Computed values

trigonal AlCu2GaO4 (P-3m1, no. 164), V_Al^0, aluminum-rich environment
functional: r2SCAN
unrelaxed formation energy: 11.19 eV
change of net moment: 3 μB